Crystal & Space group & Case & Theory & Remark & Result \\
\hline
free-standing (001) slab of polar orthorhombic (Pca21) HfO$_{2}$ with 6 cation layers & - & polar axis c, 1×2 cell, with 2 × (OH⁻ added on the positive face and H⁺ added on the negative face), doped with 1 Nb for Hf and 1 N for O per 52 Å² cell, dopants in the outermost cation layer at the polarization's negative face & PBEsol on r2SCAN+rVV10 geometries & not checked against measurements & solution energy of Nb taking up monoclinic NbON and giving off monoclinic HfO$_{2}$ -0.684 eV per Nb \\
clean Ta(110) & - & surface Ta atom (bonded to 10 Ta, and to Cl of the adsorbate; level with the adsorbate-free surface's top heavy atom) beside reacted ClF3 (split into Cl (on Ta) and 3 × F (on Ta)), coverage 0.81 per nm² & RPBE ΔSCF on r2SCAN+rVV10 geometries & its lab check passed, but had no case like this; other products may be lower & E$_{B}$(Ta 4f7/2) (E$_{F}$ = 0, calibrated to one experimental line) 22.06 eV; XPS chemical shift of Ta 4f7/2 from the substrate component 0.49 eV \\
a-InGaO (In:Ga = 1:5) & - & O atom (bonded to 3 Ga; 2.70 Å from the defect) at an O vacancy holding two H (charge 0; as two H on metals; the missing O was bonded to 3 Ga; nearest metals Ga at 1.9 Å, Ga at 2.0 Å, Ga at 2.1 Å, Ga at 3.7 Å and Ga at 3.9 Å) & r2SCAN & not checked against measurements; a learned potential made the glass; with the core hole its sign may differ & ΔE$_{B}$(O 1s, initial state) with respect to the pristine-film O average 0.45 eV; initial-state O 1s core-level binding energy shift relative to the same atom in the defect-free structure -0.02 eV \\
clean AlAs(001)-c(4×4)β & - & reaction PH2C(CH3)3(g) → PHC(CH3)3* + H* (dissociative adsorption) at the two atoms of one dimer (bare As and bare As), the dimer is the middle one of its block, 1.28 nm² cell & r2SCAN+rVV10 & this method missed its lab check on barriers & barrier height ΔE‡ referenced to the adsorbed reactant state 1.88 eV; barrier height measured from the separated reactants 1.42 eV; overall ΔE‡ (greatest rise from any state to any that follows it) 1.88 eV \\
CH$_{3}$OH* → CH$_{3}$O* + H* over Mo(110) carrying 1.1 PhMe/nm² & - & 1.75 nm² cell & r2SCAN+rVV10//rev-vdW-DF2 & the same calculation in rev-vdW-DF2 missed its lab check on clean surfaces' barriers & reaction barrier measured from the adsorbed reactant 0.24 eV; reverse activation energy relative to the separately adsorbed products 1.99 eV \\
Y:Hf$_{0.25}$Zr$_{0.75}$O$_{2}$ in the antipolar Pbca phase, 12.5 cation% Y, with compensating V_O on 3.12% of O sites & - & stress-free, one quasi-random Zr21Hf7Y4O62 cell & PBEsol & not checked against measurements & calculated band-gap energy (counting any defect levels) 3.7 eV \\
In_W in free-standing monolayer 2H-WS$_{2}$ & - & - & rev-vdW-DF2 & such values missed their lab check & (−1/0) CTL below the CBM 0.87 eV \\
reaction Ru(cyclo[CH2CHCHCHCHCH])* → Ru* + cyclo[CH2CHCHCHCHCH]* on Ru(0001) precovered with 3.9 CO per nm² & - & 1.02 nm² cell & r2SCAN+rVV10//rev-vdW-DF2 & this method puts whole depositions too far uphill & Δ$_{r}$E for separately adsorbed species -0.47 eV \\
the aqueous cleavage of the Si-C bond of Si(OH)-CH2 at a corner of the cage Si4(CH2)6, whose other corners bear H (a cluster model of SiC) by water & - & 3 further explicit waters, in pure water, dissociative path & ωB97M-V/SMD//B3LYP-D4 & this method missed its lab check; the change with temperature is unreliable & ΔG‡ at 80 °C (maximum rise in G from the reactants or any prior minimum) 218.3 kJ mol⁻¹; log10(k$_{Eyring}$/s⁻¹) per bond at 80 °C in pure water -19.4; ΔG‡ at 160 °C (maximum rise in G from the reactants or any prior minimum) 232.7 kJ mol⁻¹; log10(k$_{Eyring}$/s⁻¹) per bond at 160 °C in pure water -15.1 \\
Si(111)-H (one H per top Si atom) with Cl substituted for H at 5.2 nm⁻² & - & one impact of a neutral 25 eV Ar atom, incident along the normal, on a line that passes 1.16 Å from Cl 2.0 Å above the top and 1.16 Å from Si 0.1 Å below the top, slab at 0 K & PBEsol on r2SCAN geometries & not checked against measurements; one trajectory, not a mean & energy of the relaxed post-impact slab and all outgoing species at rest, relative to the initial slab plus the isolated projectile 4.33 eV \\
second transition state for breaking the Sn-O bond between SnF$_{3}$ and OSi(OH)$_{3}$ with H$_{3}$PO$_{4}$ in water, in a cluster model of tin silicate & - & 3 further explicit waters, etchant at 1 mol/L, a path on which the metal first binds the new group; at this point: H transfer & B3LYP-D4/C-PCM & - & Sn–O distance to the leaving group 2.141 Å; magnitude of the imaginary vibrational frequency 527 cm^-1 \\
solid W(C9H14N2)(CO)5 (C9H14N2 has SMILES C=CCN1[C-]=[N+](CC=C)CC1) & - & molecular crystal, space group P21/c, 4 formula units per primitive cell & r2SCAN-D4//rev-vdW-DF2 & the same calculation in rev-vdW-DF2 missed its lab check on differences between like compounds; melting and decomposition are ignored; this method overstates metal-organics' vapor pressures, on average over tenfold & base-10 logarithm of the vapor pressure in Pa at 25 °C -2.0; base-10 logarithm of the vapor pressure in Pa at 75 °C 1.0; base-10 logarithm of the vapor pressure in Pa at 125 °C 3.2; base-10 logarithm of the vapor pressure in Pa at 175 °C 4.9; sublimation temperature at 1 Torr vapor pressure 373 K \\
α-Al$_{2}$O$_{3}$ & - & nearest-neighbor C$_{O}$–Ga$_{Al}$ pair, charge +1, spin 1/2, about C1 symmetry & DD-PBE0 on HSE06 geometries & this charge is never the stable one & net spin magnetization summed over all Al sites 0.07 electrons; net spin magnetization summed over all C sites 0.68 electrons; net spin magnetization summed over all Ga sites 0.03 electrons; net spin magnetization summed over all O sites 0.22 electrons \\
single-layer SnTe with the SnS-type structure & - & at +4% strain along the zigzag axis with the other axis held, in a form that is relaxed from a start with the two planes slid opposite ways, and the metals close together between the chalcogens, on the polar form's lattice & r2SCAN & not checked against measurements & energy measured from that of the polar phase 206.55 meV per 4-atom cell \\
rock-salt-structured SrO with Sr-site Be substitution (4 in 16 f.u.) & - & one quasi-random cell, stress-free, space group P1 & r2SCAN+rVV10 & not checked against measurements & O weight at the valence band maximum (VBM) 0.91; Sr weight at the valence band maximum (VBM) 0.08; relative contribution of Sr orbitals to the CB edge 0.63; relative contribution of O orbitals to the CB edge 0.30; relative contribution of Be orbitals to the CB edge 0.07 \\
TaC (tantalum carbide) & Fm-3m, no. 225 & unsupported 2.23-nm-thick nanosheet with (100) faces, made, 10 atomic layers, 300 K, current along [001] & PBEsol + non-self-consistent spin-orbit coupling on rescaled r2SCAN geometries & not checked against measurements & width-normalized ballistic conductance at ΔE$_{F}$ = -0.2 eV 23.2 G₀/nm; width-normalized ballistic conductance at ΔE$_{F}$ = -0.1 eV 23.8 G₀/nm; width-normalized ballistic conductance at ΔE$_{F}$ = +0.1 eV 26.3 G₀/nm; width-normalized ballistic conductance at ΔE$_{F}$ = +0.2 eV 30.3 G₀/nm \\
SiHBr$_{3}$ on Si-terminated Mo$_{5}$Si$_{3}$(110) & - & - & r2SCAN+rVV10//rev-vdW-DF2 & the same calculation in rev-vdW-DF2 missed its lab check & E$_{ads}$ (negative if bound) -0.54 eV; reaction energy to form it from the gases HBr, SiH$_{4}$ and H$_{2}$ -2.94 eV \\
AlH(CH$_{3}$)$_{2}$Cl(ads) → Al(CH$_{3}$)$_{2}$Cl(ads) + H(ads) on RuAl(110) with mixed Al/Ru termination & - & - & RPBE//rev-vdW-DF2 & the saddle is mainly another motion than the bond's breaking; further bonds break past the saddle & reaction barrier measured from the adsorbed reactant 0.01 eV \\
orthorhombic ZrO$_{2}$ (Pca21, No. 29) with 12.5% of its cations replaced by Al, one (001) cation plane being filled before the adjacent one is started, and 3.12% of its O sites left vacant to balance the charge & - & stress-free, Zr28Al4O62 cell, single domain, axis 1 the long one and 3 along the polarization as counted from fluorite & LDA & not checked against measurements & d$_{33}$,f of a substrate-clamped film along the c axis -3.22 pm/V \\
gaseous Mg(OAc) & - & name: (acetato)magnesium & binary-encounter-Bethe (BEB) theory on G0W0 levels//ωB97X-D3(BJ) & not checked against measurements & total cross section for ionization by electron impact at 8 eV 0.250 Å²; total cross section for ionization by electron impact at 10 eV 0.783 Å²; total cross section for ionization by electron impact at 12 eV 1.30 Å²; total cross section for ionization by electron impact at 15 eV 2.39 Å²; total cross section for ionization by electron impact at 20 eV 4.53 Å²; total cross section for ionization by electron impact at 30 eV 7.57 Å² \\
dissociation of adsorbed CHCCHCHO into adsorbed CHCHCCH and O on Rh(100) & - & - & optB88-vdW//rev-vdW-DF2 & the same calculation in rev-vdW-DF2 missed its lab check & reaction barrier measured from the adsorbed reactant 1.09 eV \\
the reaction CCCHCCF2* → CCCHCCF* + F* on Al/Cu-terminated θ-CuAl2(101) & - & - & harmonic transition-state theory on rev-vdW-DF2 & this method missed its lab check on barriers; the saddle has no imaginary mode on a rigid slab & log10 of the forward rate constant in s⁻¹ at 200 °C 6.5; log10 of the forward rate constant in s⁻¹ at 300 °C 7.5; log10 of the forward rate constant in s⁻¹ at 400 °C 8.3; log₁₀(k_−1/s⁻¹), reverse step, per site with θ = 1 for each reacting adsorbate, T = 300 °C -5.9 \\
beta-Ga$_{2}$O$_{3}$ & C2/m, no. 12 & nearest-neighbor Fe$_{Ga}$–Hf$_{Ga}$ pair, charge +1, spin 5/2, on the Ga site with 6 O at a mean 2.00 Å and the Ga site with 6 O at a mean 2.00 Å, about C1 symmetry, nucleus: O with 1 Ga at 1.85 Å, 1 Fe at 2.01 Å and 1 Hf at 2.01 Å, 2.01 Å from the atom with the most spin & DD-PBE0 on HSE06 geometries & - & ¹⁷O hyperfine coupling (A$_{xx}$ + A$_{yy}$ + A$_{zz}$)/3 -12.0 MHz; ¹⁷O dipolar hyperfine coupling T (A∥ = a$_{iso}$ + 2T) -2.22 MHz; ¹⁷O quadrupolar coupling constant C$_{Q}$ -3.67 MHz; net spin within the atom's Voronoi cell 0.102 electrons \\
reaction [CH3][N]1[SiH]2[N]([CH3])[C]12[CH3]* → [CH3][N]1[Si]2[N]([CH3])[C]12[CH3]* + H* on Ni/Si-terminated NiSi(010) (axes b < a < c) & - & - & harmonic transition-state theory on r2SCAN+rVV10//rev-vdW-DF2 & the same calculation in rev-vdW-DF2 missed its lab check on barriers; a pose with a barely broken bond is lower; it probably has a faster way to split & log10 of the forward rate constant in s⁻¹ at 200 °C 9.5; log10 of the forward rate constant in s⁻¹ at 300 °C 10.7; log10 of the forward rate constant in s⁻¹ at 400 °C 11.6 \\